TlCaMnBr6 (space group P-3) by r²SCAN+U+rVV10 → sizes of spin moments (with spin-orbit coupling, Mn) 4.45 μB
CmB3O6 (space group C2/c) by r²SCAN → sizes of spin moments (with spin-orbit coupling, Cm) 6.28 μB
La2FePt3As4 (space group No. 115) by r²SCAN → sizes of spin moments (with spin-orbit coupling, Fe) 2.76 μB
CaFeSn(PO4)3 (space group No. 161) by r²SCAN+U → sizes of spin moments (with spin-orbit coupling, Fe) 4.04 μB
Ag3Pb4F12 (space group Im-3) by r²SCAN → sizes of spin moments (with spin-orbit coupling, Ag) 0.18 μB, net spin moment (with spin-orbit coupling) 0.98 μB per formula unit
FrHgPuSe3 (space group No. 63) by r²SCAN+rVV10 → sizes of spin moments (with spin-orbit coupling, Pu) 4.69 μB, net spin moment (with spin-orbit coupling) 4.86 μB per formula unit
Hf2VSi2 (space group No. 127) by r²SCAN → sizes of spin moments (with spin-orbit coupling, V) 1.06 μB
Ra2EuRhO6 (space group No. 225) by r²SCAN → sizes of spin moments (with spin-orbit coupling, Eu) 5.98 μB, sizes of spin moments (with spin-orbit coupling, Rh) 0.93 μB, sizes of spin moments (with spin-orbit coupling, O) 0.17 μB, net spin moment (with spin-orbit coupling) 3.99 μB per formula unit
CmBr2 (space group P63/mmc) by r²SCAN+rVV10 → sizes of spin moments (with spin-orbit coupling, Cm) 6.94 μB
Na4Mn3TaS8 (space group No. 166) by r²SCAN → sizes of spin moments (with spin-orbit coupling, Mn) 4.12 μB, net spin moment (with spin-orbit coupling) 4.56 μB per formula unit
TaFe4Pt (space group F-43m) by r²SCAN → sizes of spin moments (with spin-orbit coupling, Ta) 0.63 μB, sizes of spin moments (with spin-orbit coupling, Fe) 2.57 μB, sizes of spin moments (with spin-orbit coupling, Pt) 0.26 μB, net spin moment (with spin-orbit coupling) 9.26 μB per formula unit
RaCeMn2O5 (space group No. 123) by r²SCAN+U → sizes of spin moments (with spin-orbit coupling, Ce) 0.67 μB, sizes of spin moments (with spin-orbit coupling, Mn) 3.82 μB, net spin moment (with spin-orbit coupling) 0.67 μB per formula unit
TaW2MnB4 (space group No. 25) by r²SCAN → sizes of spin moments (with spin-orbit coupling, Mn) 2.66 μB, net spin moment (with spin-orbit coupling) 2.76 μB per formula unit
Gd3Os4Ge13 (space group Pm-3n) by r²SCAN → sizes of spin moments (with spin-orbit coupling, Gd) 7.04 μB
NiZrTeO6 (space group No. 163) by r²SCAN+U → sizes of spin moments (with spin-orbit coupling, Ni) 1.76 μB
UFe2B6 (space group No. 71) by r²SCAN → sizes of spin moments (with spin-orbit coupling, U) 1.59 μB, sizes of spin moments (with spin-orbit coupling, Fe) 1.48 μB
HfTiFe (space group No. 74) by r²SCAN → sizes of spin moments (with spin-orbit coupling, Hf) 0.35 μB, sizes of spin moments (with spin-orbit coupling, Ti) 0.64 μB, sizes of spin moments (with spin-orbit coupling, Fe) 2.01 μB, net spin moment (with spin-orbit coupling) 0.27 μB per formula unit
Gd3Mg3AuTl2 (space group P-62m) by r²SCAN → sizes of spin moments (with spin-orbit coupling, Gd) 7.15 μB
PuVF6 (space group No. 12) by r²SCAN+U → sizes of spin moments (with spin-orbit coupling, Pu) 4.23 μB, sizes of spin moments (with spin-orbit coupling, V) 1.56 μB, net spin moment (with spin-orbit coupling) 6.85 μB per formula unit
Ni4IrPt3 (space group No. 12) by r²SCAN → sizes of spin moments (with spin-orbit coupling, Ni) 0.91 μB, sizes of spin moments (with spin-orbit coupling, Ir) 0.78 μB, sizes of spin moments (with spin-orbit coupling, Pt) 0.36 μB, net spin moment (with spin-orbit coupling) 5.24 μB per formula unit
Co6RhPt (space group No. 123) by r²SCAN → sizes of spin moments (with spin-orbit coupling, Co) 2.11 μB, sizes of spin moments (with spin-orbit coupling, Rh) 0.82 μB, sizes of spin moments (with spin-orbit coupling, Pt) 0.37 μB, net spin moment (with spin-orbit coupling) 13.18 μB per formula unit
Li3Mn2HfSe6 (space group No. 12) by r²SCAN → sizes of spin moments (with spin-orbit coupling, Mn) 4.23 μB, net spin moment (with spin-orbit coupling) 9.00 μB per formula unit
Ra2ScOsO6 (space group No. 225) by r²SCAN → sizes of spin moments (with spin-orbit coupling, Os) 1.27 μB
BiCu3Mn4O12 (space group No. 204) by r²SCAN+U → sizes of spin moments (with spin-orbit coupling, Cu) 0.65 μB, sizes of spin moments (with spin-orbit coupling, Mn) 2.91 μB, net spin moment (with spin-orbit coupling) 10.00 μB per formula unit
Ni4Rh4Pt (space group No. 139) by r²SCAN → sizes of spin moments (with spin-orbit coupling, Ni) 0.94 μB, sizes of spin moments (with spin-orbit coupling, Rh) 0.86 μB, sizes of spin moments (with spin-orbit coupling, Pt) 0.42 μB, net spin moment (with spin-orbit coupling) 7.23 μB per formula unit
CePtAl2 (space group Cmcm) by r²SCAN → sizes of spin moments (with spin-orbit coupling, Ce) 0.98 μB
YMnW2O8 (space group P-1) by r²SCAN+U → sizes of spin moments (with spin-orbit coupling, Mn) 4.14 μB
YTa2CrC4 (space group No. 63) by r²SCAN → sizes of spin moments (with spin-orbit coupling, Cr) 0.64 μB
Na2BaWF8 (space group P-1) by r²SCAN+U → sizes of spin moments (with spin-orbit coupling, W) 0.89 μB
Cs3Ce2NpTe6 (space group No. 12) by r²SCAN+rVV10 → sizes of spin moments (with spin-orbit coupling, Ce) 1.03 μB, sizes of spin moments (with spin-orbit coupling, Np) 3.71 μB
PaHSI (space group No. 160) by r²SCAN+rVV10 → sizes of spin moments (with spin-orbit coupling, Pa) 0.68 μB, net spin moment (with spin-orbit coupling) 0.94 μB per formula unit
K2Sc2NpS6 (space group No. 12) by r²SCAN+rVV10 → sizes of spin moments (with spin-orbit coupling, Np) 2.75 μB